DFT results

gas-phase ion-pair formation e⁻ + Ta(allyl)Cl4 → Ta(allyl)Cl3⁺ + Cl⁻ + e⁻; r²SCAN-D4//ωB97X-D3(BJ) (remark: not checked against measurements); thermochemical threshold at 0 K: 6.74 eV
Si(110) slab with H atoms on the remaining surface sites, band of the symmetric Si-H stretch of SiH2 bonded to Cl and Ge (one mode per cell) at the reacting site after the step SiH2Cl2(g) → SiH2Cl* + Cl* (at two bonded surface atoms (bare Ge and bare Ge)), in-plane cell area of 1.3 nm²; r²SCAN+rVV10 (remark: the product may have lower forms); harmonic vibrational wavenumber ν̃: 2218 cm^-1; anharmonicity-corrected wavenumber (Morse model): 2141 cm^-1; harmonic frequency with H replaced by D: 1588 cm^-1
amorphous oxide with a metal composition of In:Ga:Zn = 4:1:1, O atom (bonded to 4 In at 2.14 to 2.21 Å), defect-free, melt-quenched sample 2; HSE06 on r²SCAN geometries (remark: such values missed their lab check; a learned potential made the glass); oxygen-17 quadrupolar coupling C_Q: 1.05 MHz
a-In-Ga-Zn-O (In:Ga:Zn = 5:1:6) containing an H_i defect, 162-atom supercell, sample 3; r²SCAN + transition-state theory (remark: a learned potential made the glass; the activation energy is too high, to judge by measurements); log10 of the defect diffusion coefficient in cm²/s for charge state +1 at 100 °C: -18.8; log10 of the defect diffusion coefficient in cm²/s for charge state +1 at 200 °C: -15.0; log10 of the defect diffusion coefficient in cm²/s for charge state +1 at 300 °C: -12.5; log10 of the defect diffusion coefficient in cm²/s for charge state +1 at 400 °C: -10.8
amorphous oxide with a metal composition of In:Ga:Zn = 1:3:2, O atom (bonded to 2 Ga and 1 Zn at 1.83 to 2.04 Å), defect-free, melt-quenched sample 3; r²SCAN with semicore states (remark: such values missed their lab check; a learned potential made the glass; the sign means little, as η is near 1); oxygen-17 quadrupolar coupling C_Q: -4.64 MHz
oxygen vacancy in amorphous indium–gallium–zinc oxide (In:Ga:Zn atomic ratio 3:2:1); HSE06 (remark: a learned potential made the glass; not checked against measurements); inter-site standard deviation of the lowest single-step vacancy migration energy, charge +2: 0.38 eV
amorphous oxide with a metal composition of In:Ga:Zn = 3:1:2, In atom (neighbours O at 2.05, 2.09, 2.09 and 2.11 Å; nearest metal Zn at 3.14 Å; 2.36 Å from the defect) at an O vacancy (charge +2; the missing O was bonded to 2 In and 2 Zn; nearest metals Zn at 2.1 Å, In at 2.4 Å, In at 2.5 Å, Zn at 2.5 Å and In at 3.2 Å); HSE06 ΔSCF on r²SCAN geometries (remark: not checked against measurements; a learned potential made the glass; without the cell's charged background, about 0.2 eV higher per unit of positive charge); In 3d core-level binding energy shift relative to the In average in the defect-free film: 0.62 eV
2×2 Ga adatom structure of clean GaN(0001), reaction CH4(g) → CH3* + H* (dissociative adsorption; CH3 goes to the Ga rest atom and H to the Ga adatom) at an adatom and the nearest rest atom (bare Ga and bare Ga), A = 1.05 nm² per surface cell; r²SCAN+rVV10 (remark: not checked against measurements); reactant adsorption energy (negative if bound): -0.21 eV; reaction energy relative to the separated reactants: -0.94 eV
splitting of AlH(CH3)Cl* into AlHCl* and CH3* on the Al3Ti(110) surface with aluminum as the outermost layer; r²SCAN+rVV10//rev-vdW-DF2 (remark: the same calculation in rev-vdW-DF2 missed its lab check; the saddle is mainly another motion than the bond's breaking); reaction barrier measured from the adsorbed reactant: 0.64 eV; transition-state energy referenced to the vapor-phase reactant: -1.33 eV
amorphous In-Ga oxide (In:Ga = 1:1), O atom (bonded to 1 In and 2 Ga; 2.67 Å from the defect) at an O vacancy holding two H (charge +2; as one H on metal and a hydroxyl; the missing O was bonded to 1 In and 2 Ga; nearest metals Ga at 1.8 Å, Ga at 1.9 Å, In at 2.4 Å, Ga at 3.4 Å and In at 3.8 Å); HSE06 on r²SCAN geometries (remark: such values missed their lab check; a learned potential made the glass); oxygen-17 quadrupolar coupling C_Q: 6.16 MHz
gaseous CHF2OCH3, name: difluoromethyl methyl ether; ωB97M-V//ωB97X-D3(BJ) (remark: not checked against measurements; spin-contaminated; the ion is at best metastable); anion VDE (anion is a weakly bound complex of fragments): 4.50 eV
Zn at the (10-12)[1-210] symmetric tilt grain boundary in hcp Ru, substituting for Ru, 2.92 solute atoms per nm²; r2SCAN; smallest distance between an zinc atom and any ruthenium atom: 2.53 Å; Bader charge on the zinc solute: 0.28 e; GB expansion along the plane normal, referenced to the clean GB: -0.06 Å
the aqueous cleavage of the Ti-N bond of Ti(OH)3-NHTi(OH)3 (a cluster model of the oxidised surface of a nitride of Ti) by two HF, 3 further explicit waters, etchant at 1 mol/L, its parts already together, a path on which the metal first binds the new group; LC-ωPBE-D3(BJ)/SMD//B3LYP-D4 (remark: this method missed its lab check; no saddle was found, so a constrained structure stands in for it; includes the metal's uptake of water; the metal may hold too few waters; forms with a further bridge, which can be much lower, were left out); TS3 free energy vs. free reactants (Ti-N bond rupture, 25 °C): -49.7 kJ/mol
gaseous SnCl2(NHMe2), name: dichloro(dimethylamine)tin; ωB97M-V//ωB97X-D3(BJ); Sn 5p weight in the excess-electron MO of the relaxed anion: 90 %; Cl 3p weight in the excess-electron MO of the relaxed anion: 7 %; rms radius of the anion orbital holding the extra electron after geometry relaxation: 2.0 Å
Co(Me-amd)2 adsorbed on Co(0001), Me-amd: N,N'-dimethylacetamidinate; r²SCAN+rVV10//rev-vdW-DF2 (remark: the same calculation in rev-vdW-DF2 missed its lab check; its magnetic state may differ from rev-vdW-DF2's; may be bound too weakly, as this method favours another spin); E_ad (negative = bound): -3.56 eV; formation energy relative to Co(s), CH4(g), NH3(g) and H2(g): 8.28 eV
low-cristobalite SiO2(101) with 4.9 single silanol groups per square nanometre, reaction O-H* + Hf(MeCp)2Me(OMe) → O-Hf(MeCp)2(OMe)* + CH4 (first ligand exchange), A = 1.63 nm² per surface cell; transition-state theory on r²SCAN+rVV10 (remark: this method missed its lab check on barriers; a higher saddle may lie on the way); log10 of the rate constant in s⁻¹ from the adsorbed state at 100 °C: 0.4; log10 of the rate constant in s⁻¹ from the adsorbed state at 200 °C: 3.0; log10 of the rate constant in s⁻¹ from the adsorbed state at 300 °C: 4.7; log10 of the rate constant in s⁻¹ from the adsorbed state at 400 °C: 5.9
the gas-phase dissociative ionization e⁻ + CF3CF2CH3 → CH3CF2 + CF3⁺ + 2 e⁻, parent molecule: 1,1,1,2,2-pentafluoropropane; r²SCAN-D4//ωB97X-D3(BJ); thermochemical threshold at 0 K: 12.85 eV
reaction Ti(N(CH3)2)2(CH3)Cl* + H* → Ti(N(CH3)2)2Cl* + CH4* on Al-terminated γ-TiAl(110); r²SCAN+rVV10//rev-vdW-DF2 (remark: the same calculation in rev-vdW-DF2 missed its lab check; the slab's lower magnetic state isn't used); activation energy relative to the separately adsorbed reactants: 1.38 eV
interstitial oxygen in amorphous indium zinc oxide (In:Zn = 5:1), at a site where it rests at charge 0 as a peroxide ion, with O bonded to In at 2.19 Å, In at 2.26 Å, In at 2.37 Å, and O bonded to In at 2.18 Å, Zn at 2.20 Å, In at 2.23 Å, Fermi level at the conduction band minimum, against ½O2; HSE06 (relaxed in HSE06) (remark: a learned potential made the glass; not checked against measurements, and a related check on crystals missed; one site in one model; a lower form of another sort isn't counted); formation energy in charge state -1: 0.51 eV
gaseous AsO2Cl⁻, doublet, anion of: chlorodioxoarsenic; ωB97X-D3(BJ); As–O distance (center to ligand): 1.647 Å; As–Cl interatomic distance: 2.316 Å; angle between the As–Cl and As–O bonds: 106 deg; angle subtended at As by two O atoms: 121 deg
C2H2 adsorbed on hydroxylated m-ZrO2(-111), 4.5 bridging OH nm⁻², adsorbed as the whole molecule, 0.75 per square nanometre; RPBE-D3//r²SCAN+rVV10 (remark: not checked against measurements; a bond of the surface opens); energy of adsorption, negative when adsorption is favorable: -0.42 eV
splitting of GeCl3(NCO)⁺ in vacuum into neutral GeCl3 and the NCO cation; ωB97M-V//ωB97X-D3(BJ) (remark: not checked against measurements); dissociation energy at 0 K: 4.52 eV
gaseous IrCl3(NH2), name: amidotrichloroiridium; r²SCAN-D4//ωB97X-D3(BJ); electronic energy difference E(quartet) − E(doublet): 0.03 eV
cubic AlRh in Pm-3m, cubic, random distribution of aluminum vacancies, 2.8 defects per 100 lattice sites, i.e. 6% of the Al sublattice; r²SCAN on PBEsol geometries; density of states at the Fermi level: 0.15 states/(eV atom)